DD-r2SCAN predicts that the H–O complex (H_{i}–O_{i}) in 4H-SiC (μ_tot(q = 0) = 1 μB, μ_tot(q = -1) = 0 μB, q = 0 in a metastable atomic configuration) (remark: one charge is never the lowest (negative U); such barriers missed their lab check, and real ones can be far lower) has a classical activation energy for electron capture at charge 0, from the CC diagram of 1.07 eV, a nonradiative electron capture barrier in the Marcus approximation, charge state 0 before capture of 1.80 eV and a Marcus activation energy for hole capture by the defect in charge state -1 of 0.02 eV.